Computed values

Calculations on decohesion between adjacent (11-20) planes in hexagonal tantalum nitride in P-62m (ε structure, separation between atomic layers 1.58 Å apart, one surface exposing N, the opposite surface exposing Ta) with r2SCAN (remark: not checked against measurements; r2SCAN probably overstates the clean faces' magnetism) yield an unrelaxed cleavage energy (total for both faces) of 6.51 J/m2, a peak tensile stress in unrelaxed cleavage of 56.2 GPa, a separation δ at maximum traction of 0.5 Å and a rigid decohesion energy per bond crossing the cleavage plane of 2.13 eV.
With r2SCAN, we obtain for F impurity at the Σ7 (321)[-111] symmetric tilt grain boundary of face-centered cubic Cu (Cu substitutional site, 1.4 Å off the boundary plane, 1 solute/0.96 nm²) (remark: this method missed its lab check) an E_seg vs. substitutional solute in bulk Cu (E_seg < 0: segregation favored) of -0.76 eV.
Calculations on F/W(100) with 20.0 F atoms nm⁻² adsorbed on the originally clean surface (0.80 nm² surface cell) with r2SCAN+rVV10 (remark: a rebuilt layer, which a real surface needn't reach; from a provisional projection; r2SCAN+rVV10's magnetism here may be an artefact) yield an average ICOHP of the F-W bonds for added F coordinated to 2 W of -3.06 eV and an ICOBI_avg (F–W) for added F with 2 F–W bonds of 0.33.
With rev-vdW-DF2, we obtain for the elementary reaction SiClN(CH3)2* → N(CH3)2* + SiCl* on the Sc–Si termination of ScSi(010) (indices for a cell with c < a < b) (remark: not checked against measurements; a bond is so stretched that an adsorbate may be little more than its pieces) a ΔE_rxn (species adsorbed separately) of -0.83 eV.
With RPBE//rev-vdW-DF2, we obtain for the NH2NH adsorbate on ruthenium (10-15) with ethylbenzene preadsorbed at an areal density of 1.8 nm⁻² (1.69 nm² cell, PhEt: ethylbenzene) (remark: the same calculation in rev-vdW-DF2 missed its lab check on clean surfaces) an E_form using NH3 gas and H2 gas as references of 1.33 eV.
With HSE06//r2SCAN+rVV10, we obtain for the reaction O(surface) + 2 HCl(g) → 2 Cl(surface) + H2O(g) on bare ZrO2(001) (monoclinic, rearranged, 5.6 O replaced per nm², 2 Cl added per O removed) (1.07 nm² surface cell) (remark: not checked against measurements; a rebuilt layer, which a real surface needn't reach) an average reaction energy from zero to this coverage of -1.15 eV and a mean differential reaction energy over the coverage step from 2.8 per nm² to this coverage of -0.69 eV.
With rev-vdW-DF2, we obtain for Ti(CH3)Cl3 adsorbed on the I-precovered Si-terminated C54-TiSi2(111) surface (5.9 I/nm²) (surface cell area 1.36 nm²) (remark: this method missed its lab check on clean surfaces; an adsorbed state may be short-lived; the layer has a lower arrangement that the search missed) an adsorption energy ΔE_ads (exothermic negative) of -0.47 eV.
With PBEsol, we obtain for the band of the symmetric N-H stretch of weakly hydrogen-bonded NH2 bonded to Si (3 modes per cell) at the reacting site before the step N-H* + Si(nPr)(OMe)3 → N-Si(nPr)(OMe)2* + MeOH on β-Si3N4(0001) with 6.0 NH2 and 6.0 NH per nm² (1.5 nm² cell) a mean bond distance of the stretching bonds of 1.023 Å.
With r2SCAN, we obtain for Mn on In's site in bixbyite In2O3 in Ia-3 (on the In site with 6 O neighbours at a mean 2.19 Å, net spin 3 μB at charge +1 and 4 μB at charge 0, in a metastable form at charge +1) a generalized coordinate change ΔQ, charge states +1/0 of 2.39 amu^½ Å and a largest single-atom relaxation between charge states +1 and 0 of 0.28 Å.
With binary-encounter-Bethe (BEB) theory on G0W0 levels//ωB97X-D3(BJ), we obtain for gaseous Hf(SMe)4 (name: tetrakis(methanethiolato)hafnium) (remark: not checked against measurements) an electron-impact TICS at 70 eV of 34.0 Å², an electron-impact TICS at 100 eV of 32.0 Å², an electron-impact TICS at 200 eV of 24.2 Å², an electron-impact TICS at 500 eV of 13.7 Å² and an electron-impact TICS at 1000 eV of 8.17 Å².
Calculations on hydroxylated α-Al2O3(1-102), with 4.1 terminal OH and 4.1 bridging OH per nm², after adsorbing 6.6 HF per nm² (1.22 nm² surface cell) with r2SCAN+rVV10 (remark: a rebuilt layer, which a real surface needn't reach; from a provisional projection; the starting surface has a lower form) yield a back-bond strength as mean ICOHP before modification, Al–O bonds that stay intact at surface Al bonding to 1 added F of -4.85 eV and an average Al-O back-bond ICOHP after surface modification (unbroken bonds, surface Al with 1 added F) of -4.61 eV.
With PBEsol, we obtain for diffusion of the N self-interstitial along the Σ5 (001) twist grain boundary in rock-salt TiN (remark: not checked against measurements) an E_segr vs the same defect in bulk TiN (<0 = bound) of -5.54 eV.